First-principles data

With DFT (r2SCAN), we obtain for the (001) stannite CuGaSe4Zn2 surface in I-42m (terminated by half a plane of Zn over 2 Se, from the bulk band edges) an electron affinity of 3.93 eV.